Task: estimate the r2SCAN+rVV10//rev-vdW-DF2 result for CH3CH2OH adsorbed on Rh(111) precovered with 1.9 (MeCp) per nm² (1.57 nm² cell) (remark: the same calculation in rev-vdW-DF2 missed its lab check on clean surfaces; the slab's lower magnetic state isn't used).
Answer: adsorption energy (negative values indicate binding) -0.79 eV

Q: What does LAK ΔSCF on r2SCAN geometries give for a hydroxyl's O at an O vacancy holding two H (charge +2) in amorphous gallium zinc oxide with an atomic Ga:Zn ratio of 1:2 (remark: a learned potential made the glass; some sites include a lasting rearrangement of the glass)?
A: The site-to-site variation (1σ) in the O 1s core-level shift across 7 sites is 0.56 eV.

Task: estimate the HSE06 on r2SCAN geometries result for an In atom (bonded to 5 O; 3.30 Å from the defect) at interstitial H (charge -1; as a hydroxyl; nearest metals In at 2.6 Å, In at 2.7 Å, In at 2.8 Å, Zn at 3.2 Å and In at 3.2 Å) in amorphous In-Ga-Zn oxide (In:Ga:Zn = 4:1:1) (remark: such values missed their lab check, which had only other elements; a learned potential made the glass; it may ionize in a larger cell; metals trap two of the electrons, and in HSE06 such forms are almost never as stable as charge +1).
Answer: ¹¹⁵In nuclear quadrupole coupling constant (C_Q) 344 MHz

Task: estimate the r2SCAN-D4/SMD//B3LYP-D4 with no outer waters result for the aqueous half-reaction [GeF(OH)3(H2O)] + 2 H⁺ + 2 e⁻ ⇌ [GeF(OH)(H2O)2] + H2O (remark: the same calculation in ωB97M-V/SMD missed its lab check; the method's mean absolute error on like measurements is 0.26 V).
Answer: E⁰ vs. standard hydrogen electrode -0.34 V

Task: estimate the r²SCAN result for interstitial Pt in RhSi (Pnma) (remark: not checked against measurements; it pushes an atom of Rh off its site).
Answer: heat of solution of Pt from bulk platinum 2.69 eV

Task: estimate the HSE06 result for the Mg_{Si}-Mg_{Si} complex in α-quartz silica (charge -1, spin 1/2, about C1 symmetry, nucleus: Si with 4 O at 1.60 to 1.61 Å, 6.6 Å from the atom with the most spin) (remark: the isotropic part lacks core polarization).
Answer: isotropic HFCC of ²⁹Si -0.49 MHz and ²⁹Si dipolar hyperfine coupling T (A∥ = a_iso + 2T) -0.09 MHz

Task: estimate the ωB97X-D3(BJ) result for the transition state of the gas-phase protolysis Pt(CH3)2CpCl + HCl → Pt(CH3)CpCl2 + CH4 (singlet pathway, elementary step 1 of 2).
Answer: imaginary frequency ν‡ (absolute value) 475 1/cm, Pt–H distance for the extra bond between the two reactants 1.96 angstrom, bond order (Mayer) of the additional Pt···H bonding interaction between the reactants 0.16 and sum of Hirshfeld charges on the atoms of the first reactant 0.47 e

Q: What does DD-PBE0 on HSE06 geometries give for Pt_{Si} in 4H-silicon carbide (P6_3mc, no. 186) (4H polytype, charge -2, spin 1, on the hexagonal site of Si, about C3v symmetry, nucleus: Pt with 4 C at 2.09 to 2.13 Å, part of the defect and with the most spin) (remark: the ground state is unsure)?
A: The site spin magnetisation (Voronoi-cell integration) is 0.727 electrons.

Q: What does r2SCAN+rVV10 give for the Si_W-V_S defect pair in a free-standing 2H-WS2 monolayer (remark: a lower bound, as the guest's own compounds aren't counted; not checked against measurements)?
A: The formation energy of the neutral defect under W-rich conditions, with μ_Si referenced to diamond-structure Si is 4.27 eV and the formation energy of the neutral defect under S-rich conditions, with μ_Si referenced to diamond-structure Si is 2.99 eV.

Q: What does r2SCAN ΔSCF on r2SCAN+rVV10 geometries give for a Ti atom (bonded to 4 Cl, and to 2 F of the surface) of intact adsorbed TiCl4 on monoclinic HfO2(-111) fluorinated to 18.3 F atoms/nm² (surface coverage 0.76 nm⁻²) (remark: its lab check passed, but had no case like this; the surface is metastable, as it has a lower form; partly dissociated, with a bond stretched by over 18%; its calibration, in a metal, may not carry over; a bond of the surface opens; less sure for a transition metal in a compound)?
A: The binding energy Eb of the titanium 2p3/2 level with respect to the vacuum level of the surface without adsorbates (calibrated to one measured line) is 464.81 eV.

Q: What does harmonic transition-state theory on rev-vdW-DF2 give for the reaction SiH2Cl2* → SiH2Cl* + Cl* on Si-terminated PtSi(011) (axes b < a < c) precovered with 17.7 Pt per nm² (1.58 nm² cell) (remark: this method missed its lab check on clean surfaces' barriers; the path may rise further; only an estimate, as no saddle converged; further bonds break past the saddle)?
A: The log10 of the reactive sticking coefficient at 300 °C is 0.0.

Task: estimate the RPBE//rev-vdW-DF2 result for the loss of one H atom from adsorbed Mo(CH2CHCHCH2)3 to the Mo(110) surface, leaving Mo(CH2CHCHCH2)2(CH2CHCCH2)* and H*, at a NH precoverage of 9.1 per nm² (surface cell area 1.75 nm²) (remark: the layer has a lower arrangement that the search missed; any barrier to entering the layer is left out).
Answer: apparent activation barrier, referenced to the gas-phase reactant 1.46 eV

Q: What does rev-vdW-DF2//r2SCAN+rVV10 give for the etch step (*Si)Si(OH)3 + H2O(g) + NH3(g) → *SiH + NH3(g) + Si(OH)4(g) (H2O breaking the last Si-Si back bond, with NH3 as the proton's relay; once the site has reacted with 2 H2O) on slab of Si(110) whose top-layer atoms are each capped with one H (1.25 nm² surface cell) (remark: r2SCAN+rVV10 missed its lab check on barriers; a higher saddle may lie on the way; the saddle covers only a later part of the step)?
A: The ΔE‡ relative to the initial state of the path is 0.80 eV and the transition-state energy minus the sum of the isolated reactant energies is -0.94 eV.

Q: What does a mean-field microkinetic model on rev-vdW-DF2 (worse than guessing on published processes) give for thermal ALD of CoSi2 on Si-terminated CoSi2(111) from Co(acac)2, then SiH3Cl (doses: 10 Pa for 2 s then 100 Pa for 10 s, with 5 s purges, acac: acetylacetonate) (remark: this model missed its lab check; growth from the precursor alone may be false; the model has no sink for the precursor's carbon, so any that stays limits growth; saturation is unsure, as dense layers rebuild the surface; no growth of CoSi2, with solid SiO2 favoured; that may be false, as this functional puts deposition too far uphill)?
A: The net growth per cycle of cobalt at a deposition temperature of 400 °C is 0.013 atoms/nm² and the net growth per cycle of silicon at a deposition temperature of 400 °C is 0.026 atoms/nm².

Q: What does HSE06 give for the Ge_{Al}-Ti_{Al} complex in aluminum nitride (AlN) (charge +1, spin 1/2, about Cs symmetry, nucleus: N with 3 Al at 1.87 to 1.90 Å and 1 Ti at 1.95 Å, 1.95 Å from the atom with the most spin, mean of 2 alike)?
A: The p-orbital spin population in the atom's PAW sphere is -0.009 electrons.

Task: estimate the r²SCAN result for an ordered alloy with Ga substituting for 1 of 16 Ru atoms in ruthenium (Ru) (P6_3/mmc, no. 194) (cell formula Ru15Ga, SG P-6m2, charge 0).
Answer: average lattice parameter a referred to the host unit cell 2.707 angstrom and average lattice constant ⟨c⟩ in terms of the host cell 4.270 angstrom

Task: estimate the LC-ωPBE-D3(BJ)/SMD//B3LYP-D4 with no outer waters result for the aqueous conversion of [Ge(H2PO4)(OH)(H2O)] (trigonal pyramidal, singlet, ligand bound by 1 phosphoryl O, protonated at phosphoryl O ×2) to [Ge(HPO4)(H2O)] (trigonal pyramidal, singlet, ligand bound by 2 phosphoryl O, protonated at phosphoryl O) (balanced by liquid water; ligand, in any protonation state: phosphate) (remark: not checked against measurements).
Answer: standard Gibbs free energy change at 25 °C 25.0 kJ/mol

Task: estimate the HSE06 at r2SCAN's lattice result for the C_{Al}-Cl_{O} complex in α-aluminum oxide (R-3c, no. 167) (charge +1, C1 symmetry, local vibrational mode: the 2nd highest of 3) (remark: its lab check passed, but had no case like this).
Answer: vibrational frequency in the harmonic approximation 1072 1/cm

Task: estimate the r²SCAN result for substitutional Pt on the Zr site in amorphous Ni50Zr50 (avg. over sites) (remark: this method missed its lab check; a learned potential made the glass; only 1 site gave a value; sites were chosen for an easy hop of the host's atom).
Answer: Q − Q_self for the vacancy hop, with Zr as the self-diffusing atom (barrier difference less binding) 0.73 eV

Q: What does r2SCAN with half a core hole give for an O atom (neighbours Zn at 1.96 Å (which has 4 O), Zn at 2.01 Å (4 O), Zn at 2.03 Å (4 O), In at 2.14 Å (5 O)) in amorphous indium zinc oxide with an atomic In:Zn ratio of 1:3 (defect-free, melt-quenched sample 7, broadened by 1 eV, energy scale aligned to the experimental peak of ZnO) (remark: such values missed their lab check; a learned potential made the glass)?
A: The oxygen K-edge XAS onset (0.25 Mb cross-section threshold) is 531.83 eV, the centroid energy of the O K-edge absorption spectrum between 528 and 548 eV is 538.76 eV, the energy position of peak 1 of 3 in the O K-edge X-ray absorption near-edge structure is 534.6 eV, the O K-edge absorption peak energy (2nd of 3 peaks) is 536.7 eV and the energy position of peak 3 of 3 in the O K-edge absorption spectrum is 545.4 eV.

Task: estimate the collision theory for hard spheres 5 Å across result for the gas-phase oxidative addition of HI to RhH(PF3)3 to form RhH2I(PF3)3 (remark: not checked against measurements; no saddle was found, and the real rate may be far lower; may be far slower at low pressure).
Answer: log10 of the upper-bound bimolecular rate constant in cm³/(molecule·s) at 100 °C (high-pressure limit) -9.6, log10 of the upper-bound bimolecular rate constant in cm³/(molecule·s) at 200 °C (high-pressure limit) -9.6, log10 of the upper-bound bimolecular rate constant in cm³/(molecule·s) at 300 °C (high-pressure limit) -9.6 and log10 of the upper-bound bimolecular rate constant in cm³/(molecule·s) at 400 °C (high-pressure limit) -9.5

Task: estimate the RPBE result for Mg at the coincidence interface of Ru(0001) with Ti-terminated TiN(111) (one solute atom per 1.01 nm², matched at 16:13 surface cells, rotated by 13.9°, TiN strained by 0.3% and 0.3%) (remark: the same calculation in r2SCAN missed its lab check; an idealized interface, with no sites tried inside the TiN; the conductor would break within itself first).
Answer: Rice-Wang change in work of separation per solute atom, solute on the TiN fracture surface (negative if embrittling) -0.70 eV

Q: What does r2SCAN on HSE06 geometries give for Ir_{Ga} in IGZO (InGaZnO4) (P2/m, no. 10) (Ga and Zn ordered in rows, charge 0, spin 1, about Cs symmetry, nucleus: Ir with 5 O at 2.02 to 2.10 Å, part of the defect and with the most spin) (remark: transition-metal guests' couplings missed their lab check; the orbital term is left out, and may be large; the isotropic part lacks core polarization; in a test radical the isotropic part was over 25% off the all-electron value)?
A: The anisotropic ¹⁹³Ir hyperfine constant b (A∥ = a + 2b) is -19.0 MHz.

Q: What does G0W0@ωB97X-D3(BJ)//ωB97X-D3(BJ) give for gaseous ZrCl(OH)3 (name: chlorotrihydroxozirconium) (remark: not checked against measurements)?
A: The electron binding energy of occupied level 7, numbered downward from the highest with degenerate levels taken together is 17.1 eV, the electron binding energy of occupied level 8, numbered downward from the highest with degenerate levels taken together is 23.6 eV, the electron binding energy of occupied level 9, numbered downward from the highest with degenerate levels taken together is 30.3 eV and the electron binding energy of occupied level 10, numbered downward from the highest with degenerate levels taken together is 38.2 eV.

Task: estimate the r²SCAN result for an O atom (bonded to 3 In; 3.33 Å from the defect) at interstitial H (charge -1; as H on metal; nearest metals In at 1.8 Å, In at 2.1 Å, In at 2.8 Å, In at 2.9 Å and In at 3.5 Å) in amorphous indium gallium oxide with an atomic In:Ga ratio of 3:1 (remark: not checked against measurements; a learned potential made the glass; usually not the lowest form at this charge; without the cell's charged background, about 0.2 eV higher per unit of positive charge; with the core hole its sign may differ).
Answer: initial-state ΔBE(O 1s) vs. the O mean in the defect-free film -0.09 eV and O 1s BE shift (initial state only, same atom, defective minus pristine) 0.09 eV

Task: estimate the r2SCAN on HSE06 geometries result for Pd_{C} in carbon (C) (Fd-3m, no. 227) (charge -2, spin 1, about C3v symmetry, nucleus: C with 4 C at 1.52 to 1.55 Å, 4.0 Å from the atom with the most spin, mean of 3 alike) (remark: in a test radical the isotropic part was over 25% off the all-electron value).
Answer: isotropic HFCC for ¹³C 12.1 MHz and b(¹³C) (where A∥ = a + 2b) 1.03 MHz

Q: What does r2SCAN+rVV10 give for a free-standing α-PbO2-type (Pbcn) TiO2(110) slab with 4 cation layers (top and bottom surfaces each with 2 HF added per 35 Å², Miller indices of the 4.5 × 5.5 × 4.9 Å cell) (remark: not checked against measurements; sensitive to the arrangement of H; the k-mesh can miss a band edge)?
A: The average bulk-based EA of the two surfaces is 5.04 eV.

Task: estimate the transition-state theory on HSE06-D3(BJ)//r2SCAN+rVV10 result for the etch step CF3I(g) → CF3 (on 1 O) + I (on 2 Zn) (CF3I breaking its C-I bond) on pristine (10-10) facet of hexagonal wurtzite ZnO (1.34 nm² surface cell) (remark: not checked against measurements).
Answer: log10(r/s⁻¹) for barrier crossing per vacant site from the gas at 1 Torr and 250 °C -8.7, log10(r/s⁻¹) for barrier crossing per vacant site from the gas at 1 Torr and 600 °C -4.5, log10(k/s⁻¹) for barrier crossing from the adsorbed state at 25 °C -20.0, log10(k/s⁻¹) for barrier crossing from the adsorbed state at 250 °C -6.0 and log10(k/s⁻¹) for barrier crossing from the adsorbed state at 600 °C 1.4

Q: What does HISS give for interstitial O near the interface of SiO2 on the polar faces of 4H-SiC (interface 1 of SiO2 on Si-face 4H-SiC (0001), 4.6 Å into the 4H-SiC, coordinated by 1 C and 1 Si in charge state 0 and by 3 Si in charge state -2) (remark: one site in one model; one charge is only metastable; a charge may be bound only by the small cell; the same calculation in HSE06 missed its lab check)?
A: The thermodynamic charge-state transition energy (0/-1) measured from the valence band top of 4H-SiC is 3.97 eV.

Task: estimate the HSE06 result for the v_{Ge}-H_{i} complex in hexagonal germania (charge 0, spin 1/2, about C1 symmetry, nucleus: O with 2 Ge at 1.74 to 1.75 Å, 2.9 Å from the atom with the most spin).
Answer: ¹⁷O isotropic hyperfine coupling constant -8.05 MHz, ¹⁷O anisotropic hfi parameter (A∥ − a)/2 -2.53 MHz, ¹⁷O nuclear quadrupole coupling e²Qq/h -7.55 MHz, quadrupolar asymmetry parameter ηQ 0.60, site spin magnetisation (Voronoi-cell integration) 0.013 electrons and l = 0 projected spin population in the atom's PAW sphere 0.001 electrons

Task: estimate the r2SCAN on r2SCAN+rVV10 geometries result for a surface N atom (bonded to 4 Ga; 0.1 Å below the adsorbate-free surface's top heavy atom) beside reacted NF3 (split into N2 (with N from the slab, on Ga) and 3 × F (on Ga)) on bare GaN(10-10) surface (surface coverage 1.01 nm⁻²) (remark: other products may be lower).
Answer: net Bader charge of the nitrogen atom in the ground state -1.61 e and Bader atomic charge q(N) in the core-hole final state, hole charge counted -1.33 e

Task: estimate the HSE06 (partly with r2SCAN force constants) + T-matrix and Boltzmann transport result for Zn on Si's site in beta-Si3N4 (P63/m) (neutral, 2 unpaired electrons, 1e20 defects/cm³, averaged over directions) (remark: the same calculation in r2SCAN missed its lab check; leaves out scattering by the defect's spin or reorientation; may not be converged in the phonon mesh; this method makes the pure crystal's conductivity far too high; the force constants are rough).
Answer: lattice thermal conductivity at 300 K with a boundary scattering length of 20 nm 15.7 W/m-K, lattice thermal conductivity at 300 K with a boundary scattering length of 100 nm 26.4 W/m-K and lattice thermal conductivity at 300 K with a boundary scattering length of 1000 nm 40.6 W/m-K